## gas-phase reaction Si(SiH3)Cl3 → SiCl3 + SiH3
PBE0-D3(BJ) results
DH_298 (bond dissociation enthalpy): 312.6 kJ/mol
reaction entropy at 298 K and 1 bar: 164 J/(mol K)

## gas-phase reaction Cr(guan)3 → Cr(guan)2 + guan, guan: N,N'-diisopropyl-2-dimethylamidoguanidinato
ωB97M(2)//PBE0-D3(BJ) results
remark: not checked against measurements
DH_298 (bond dissociation enthalpy): 272.5 kJ/mol